According to optB88-vdW//rev-vdW-DF2, the reaction Al(N(CH3)2)3I* → Al(N(CH3)2)2I* + N(CH3)2* on Al-terminated θ-CuAl2(001) (remark: this method puts whole depositions too far uphill) has a ΔE of reaction with adsorbates at infinite separation of -0.11 eV.